Simulation summary

[r2SCAN+rVV10] adsorbate-free Ir (111) facet, surface Ir atom (bonded to 9 Ir, and to Ru of the adsorbate; level with the adsorbate-free surface's top heavy atom; one of 2 alike) beside reacted RuCp2 (split into C10H8Ru (on Ir) and 2 × H (on Ir)), 0.98 nm⁻² coverage (remark: other products may be lower): min. Ir-Ir bond distance = 2.68 Å, max. Ir-Ir bond distance = 2.73 Å, bond length between surface Ir and adsorbate Ru = 3.14 Å